First-principles data

Within HSE06 (partly with r²SCAN force constants) + T-matrix and Boltzmann transport, an Al_C center in zinc-blende SiC (q = +1, S = 2/2, without phonon–carrier scattering, n_def = 1×10²⁰ cm⁻³) (remark: the same calculation in r2SCAN missed its lab check on dopants that give free carriers; the defect's scattering is probably a little low; leaves out scattering by the defect's spin or reorientation; may not be converged in the phonon mesh; rough, as its electronic state depends on the k-points) is found to have a lattice thermal conductivity at 300 K (with only the defect's force-constant change) of 201 W/(m K).